First-principles data

At the r²SCAN level, Ag2ZnAuF6 (space group P-1) shows a hole mass (at 18° from the normal to the bc plane) of 4.1 m_e, a hole mass (at 12° from [111]) of 7.8 m_e and a hole mass (at 15° from the normal to the ac plane) of 16 m_e.

At the r²SCAN level, monoclinic Rb$_2$KYF$_6$ shows a hole mass (along b) of 28 m_e.

According to r²SCAN, LiCmSe$_2$ (space group #141) has a hole mass (in the ab plane) of 0.93 m_e and a hole mass (along c) of 0.99 m_e.

At the r²SCAN+rVV10 level, S1 Se1 Si1 (space group #46) shows a hole mass (along a) of 1.2 m_e, a hole mass (along b) of 1.8 m_e and a hole mass (along c) of 7.0 m_e.

At the r²SCAN+rVV10 level, As4 Ba3 Ga2 (space group #15) shows a hole mass (at 12° from the normal to the ab plane) of 0.17 m_e, a hole mass (along b) of 1.2 m_e and a hole mass (at 12° from a) of 1.9 m_e.

According to r²SCAN+rVV10, Cs3 Dy2 Se6 Tb1 (space group #12) has a hole mass (along a) of 0.54 m_e, a hole mass (along b) of 0.55 m_e and a hole mass (normal to the ab plane) of 4.0 m_e.

At the r²SCAN+rVV10 level, Cs6 Ni1 S8 Si2 (space group #2) shows a hole mass (at 8° from [10−1]) of 12 m_e and a hole mass (at 15° from [111]) of 48 m_e.

According to r²SCAN+U, Ba3 Ca1 Fe2 O9 (space group #194) has a hole mass (in the ab plane) of 2.4 m_e and a hole mass (along c) of 4.3 m_e.

According to r²SCAN+U, O12 Tm5 V2 (space group #12) has a hole mass (along b) of 3.6 m_e and a hole mass (at 3° from c) of 40 m_e.

According to r²SCAN+rVV10, Cs2 Te1 (space group #62) has a hole mass (along a) of 0.98 m_e, a hole mass (along b) of 2.6 m_e and a hole mass (along c) of 2.6 m_e.

At the r²SCAN+rVV10 level, C$_8$H$_{20}$N$_2$O$_9$ (space group #15) shows a hole mass (along b) of 1.9 m_e.

According to r²SCAN+U, Ba4 Mn3 O12 Pu1 (space group #12) has a hole mass (along b) of 2.7 m_e and a hole mass (at 8° from a) of 27 m_e.

According to r²SCAN, C2 K1 O6 Y1 (space group #15) has a hole mass (at 12° from [101]) of 2.2 m_e, a hole mass (along b) of 2.7 m_e and a hole mass (along [10−1]) of 13 m_e.

According to r²SCAN, Ba2Mn2As2O (space group C2/m) has a hole mass (along b) of 0.26 m_e, a hole mass (along a) of 3.3 m_e and a hole mass (normal to the ab plane) of 7.2 m_e.

At the r²SCAN level, F4 Sn1 Sr1 (space group #123) shows a hole mass (in the ab plane) of 3.0 m_e and a hole mass (along c) of 2.1 m_e.

According to r²SCAN, H3 K1 Na1 Rb1 (space group #11) has a hole mass (along [101]) of 2.4 m_e, a hole mass (at 22° from [10−1]) of 5.6 m_e and a hole mass (along b) of 6.8 m_e.

According to r²SCAN, Ca1 Cu1 Ge2 O6 (space group #14) has a hole mass (along b) of 8.7 m_e and a hole mass (along c) of 25 m_e.

At the r²SCAN+rVV10 level, Mg1 Se4 Tl2 U1 (space group #10) shows a hole mass (along b) of 0.76 m_e and a hole mass (along a) of 7.5 m_e.

At the r²SCAN+rVV10 level, Bi1 Na2 Np1 Se4 (space group #10) shows a hole mass (along b) of 0.45 m_e and a hole mass (along c) of 16 m_e.

According to r²SCAN+rVV10, C12H19CuN5O2S (space group P-1) has a hole mass (at 3° from the normal to the ac plane) of 35 m_e.

At the r²SCAN level, Au1 Cs3 F6 (space group #128) shows a hole mass (along c) of 0.61 m_e.

According to r²SCAN, ZnCm$_2$(SO$_4$)$_2$(TeO$_3$)$_2$ (space group #2) has a hole mass (at 22° from a) of 11 m_e and a hole mass (at 17° from the normal to the ab plane) of 19 m_e.

At the r²SCAN+rVV10 level, Al1 Ga1 Sr2 Te5 (space group #36) shows a hole mass (along a) of 0.42 m_e, a hole mass (along c) of 0.93 m_e and a hole mass (along b) of 2.1 m_e.

According to r²SCAN+rVV10, Ag1 Hg1 I1 Te1 (space group #160) has a hole mass (in the ab plane) of 0.37 m_e and a hole mass (along c) of 1.5 m_e.